- MoOF<sub>4</sub> on NH-precovered Mo(110) (10.7 NH/nm²), supercell area of 1.12 nm²: rev-vdW-DF2 (remark: this method missed its lab check on clean surfaces; it may split as it lands) ΔE<sub>ads</sub> relative to the clean surface (positive = weaker adsorption) 1.07 eV
- Ni(CH2CHCH2)2 adsorbed on Al/Ni-terminated NiAl(110) precovered with 6.4 CH3 per nm², 0.94 nm² cell: r²SCAN+rVV10//rev-vdW-DF2 (remark: the same calculation in rev-vdW-DF2 missed its lab check on clean surfaces; it binds differently on the clean surface) ΔE<sub>ads</sub> relative to the clean surface (positive = weaker adsorption) 0.49 eV
- ScCl<sub>3</sub> on Al/Sc-terminated Al<sub>3</sub>Sc(111) with 8.6 preadsorbed CH<sub>3</sub> per nm², supercell area of 1.16 nm²: r²SCAN+rVV10//rev-vdW-DF2 (remark: the same calculation in rev-vdW-DF2 missed its lab check on clean surfaces; the layer rearranges into a higher form than its reference, and a lower one may exist; it binds differently on the clean surface) ΔE<sub>ads</sub> relative to the clean surface (positive = weaker adsorption) 1.69 eV
- Cu(P(CH3)3)(acac) adsorbed on Al-terminated θ-CuAl2(001) precovered with 16.4 H per nm², 1.83 nm² cell, acac: acetylacetonate: optB88-vdW//rev-vdW-DF2 (remark: the same calculation in rev-vdW-DF2 missed its lab check on clean surfaces; the surface itself rearranges; a bond is so stretched that an adsorbate may be little more than its pieces; the layer rearranges into a higher form than its reference, and a lower one may exist; an adsorbed state may be short-lived; it may split as it lands; may include a further rebuilding of the surface; the clean surface was searched harder than the layer) ΔE<sub>ads</sub> relative to the clean surface (positive = weaker adsorption) 1.86 eV
- CH3CH2I adsorbed on Rh(111) precovered with 2.5 Me-amd per nm², 1.57 nm² cell, Me-amd: N,N'-dimethylacetamidinate: optB88-vdW//rev-vdW-DF2 (remark: the same calculation in rev-vdW-DF2 missed its lab check on clean surfaces; the clean surface's cell may differ in width) ΔE<sub>ads</sub> relative to the clean surface (positive = weaker adsorption) 0.23 eV
- Si<sub>2</sub>H<sub>6</sub> adsorbed on Si-terminated TaSi<sub>2</sub>(10-12) precovered with 9.2 Cl per nm², supercell area of 1.53 nm²: rev-vdW-DF2 (remark: this method missed its lab check on clean surfaces; the surface itself rearranges; the layer rearranges into a lower form than its reference; it may split as it lands; an adsorbate has partly split; may include a further rebuilding of the surface; the layer is metastable; it binds differently on the clean surface) ΔE<sub>ads</sub> relative to the clean surface (positive = weaker adsorption) 1.13 eV
- NH<sub>2</sub>NH coadsorbed with acac on Ru(10-15) (acac preadsorbed at 1.8 nm⁻²), 1.69 nm² cell, acac: acetylacetonate: r²SCAN+rVV10//rev-vdW-DF2 (remark: the same calculation in rev-vdW-DF2 missed its lab check on clean surfaces; the clean surface's cell may differ in width) ΔE<sub>ads</sub> relative to the clean surface (positive = weaker adsorption) -0.20 eV
- SiH4 adsorbed on Si-terminated Mo3Si(110) precovered with 8.9 Cl per nm², 1.35 nm² cell: rev-vdW-DF2 (remark: this method missed its lab check on clean surfaces; it binds differently on the clean surface) ΔE<sub>ads</sub> relative to the clean surface (positive = weaker adsorption) 1.22 eV
- SiH<sub>3</sub>N(CH<sub>3</sub>)<sub>2</sub> adsorbed on Si-terminated tetragonal MoSi<sub>2</sub>(112) precovered with 4.0 PF<sub>3</sub> per nm², supercell area of 1.24 nm²: rev-vdW-DF2 (remark: this method missed its lab check on clean surfaces; the surface itself rearranges; the layer rearranges into a lower form than its reference; an adsorbed state may be short-lived; the layer has a lower arrangement that the search missed; the search may have missed a lower arrangement of the layer; it binds differently on the clean surface) ΔE<sub>ads</sub> relative to the clean surface (positive = weaker adsorption) 0.80 eV
- Si<sub>2</sub>Cl<sub>6</sub> on silicon-terminated CoSi<sub>2</sub>(111) with a pre-existing N,N′-diisopropylacetamidinate (iPr-amd) coverage of 1.3 per nm², 1.49 nm² cell, iPr-amd: N,N'-diisopropylacetamidinate: r²SCAN+rVV10//rev-vdW-DF2 (remark: the same calculation in rev-vdW-DF2 missed its lab check on clean surfaces; the clean surface's cell may differ in width) ΔE<sub>ads</sub> relative to the clean surface (positive = weaker adsorption) -0.04 eV
- SiH2I adsorbed on Si-terminated tetragonal WSi2(112) precovered with 12.9 O per nm², 1.24 nm² cell: RPBE//rev-vdW-DF2 (remark: the same calculation in rev-vdW-DF2 missed its lab check on clean surfaces; the surface itself rearranges; an adsorbed state may be short-lived; may include a further rebuilding of the surface) ΔE<sub>ads</sub> relative to the clean surface (positive = weaker adsorption) 0.91 eV
- Si2H6 adsorbed on Si-terminated NbSi2(10-12) precovered with 7.8 CH3O per nm², 1.53 nm² cell: optB88-vdW//rev-vdW-DF2 (remark: the same calculation in rev-vdW-DF2 missed its lab check on clean surfaces; the surface itself rearranges; an adsorbed state may be short-lived; it may split as it lands; it binds differently on the clean surface) ΔE<sub>ads</sub> relative to the clean surface (positive = weaker adsorption) 0.42 eV
- Al(CH3)2Cl adsorbed on Al-terminated γ-TiAl(110) precovered with 8.8 CH3 per nm², 1.37 nm² cell: r²SCAN+rVV10//rev-vdW-DF2 (remark: the same calculation in rev-vdW-DF2 missed its lab check on clean surfaces; the surface itself rearranges; the layer rearranges into a lower form than its reference; an adsorbed state may be short-lived; the layer has a lower arrangement that the search missed; the search may have missed a lower arrangement of the layer; may include a further rebuilding of the surface; the layer is metastable; the slab's lower magnetic state isn't used; it binds differently on the clean surface) ΔE<sub>ads</sub> relative to the clean surface (positive = weaker adsorption) 0.94 eV
- Si<sub>3</sub>H<sub>8</sub> adsorbate on RuSi(110) in the CsCl structure, terminated by both Ru and Si, carrying 14.4 preadsorbed Si per nm², supercell area of 0.97 nm²: RPBE//rev-vdW-DF2 (remark: the same calculation in rev-vdW-DF2 missed its lab check on clean surfaces; an adsorbate has partly split; it may split as it lands; the clean surface was searched harder than the layer; it binds differently on the clean surface) ΔE<sub>ads</sub> relative to the clean surface (positive = weaker adsorption) 2.65 eV
- adsorbed SiH<sub>4</sub> on Me-amd-precovered (1.9 nm⁻²) Ni/Si-terminated NiSi(111), 1.54 nm² cell, Me-amd: N,N'-dimethylacetamidinate: rev-vdW-DF2 (remark: this method missed its lab check on clean surfaces; an adsorbed state may be short-lived; the search may have missed a lower arrangement of the layer; the clean surface's cell may differ in width) ΔE<sub>ads</sub> relative to the clean surface (positive = weaker adsorption) -0.01 eV
- SiCl adsorbed on Co/Si-terminated CoSi(100) precovered with 10.2 O per nm², 1.17 nm² cell: rev-vdW-DF2 (remark: this method missed its lab check on clean surfaces; the surface itself rearranges; the layer rearranges into a lower form than its reference; an adsorbed state may be short-lived; may include a further rebuilding of the surface) ΔE<sub>ads</sub> relative to the clean surface (positive = weaker adsorption) -0.09 eV
- Ir(CH<sub>2</sub>CHCH<sub>2</sub>)(CO)<sub>3</sub> on CH<sub>2</sub>CHCH<sub>2</sub>-precovered Ir(211) (2.2 CH<sub>2</sub>CHCH<sub>2</sub>/nm²), supercell area of 1.82 nm²: optB88-vdW//rev-vdW-DF2 (remark: the same calculation in rev-vdW-DF2 missed its lab check on clean surfaces; it may split as it lands; an adsorbed state may be short-lived) ΔE<sub>ads</sub> relative to the clean surface (positive = weaker adsorption) 0.44 eV
- SiH<sub>2</sub>I<sub>2</sub> adsorbed on Si-terminated IrSi(011) (axes b < a < c) carrying 7.6 preadsorbed Si per nm², supercell area of 1.57 nm²: optB88-vdW//rev-vdW-DF2 (remark: the same calculation in rev-vdW-DF2 missed its lab check on clean surfaces; an adsorbed state may be short-lived; it may split as it lands; it binds differently on the clean surface) ΔE<sub>ads</sub> relative to the clean surface (positive = weaker adsorption) 0.10 eV
- C2_ad on the CoAl(110) facet terminated by both Al and Co and already bearing I adatoms at an areal density of 3.3 nm⁻², supercell area of 0.91 nm²: rev-vdW-DF2 (remark: this method missed its lab check on clean surfaces; the program warned about an electronic state) ΔE<sub>ads</sub> relative to the clean surface (positive = weaker adsorption) -0.12 eV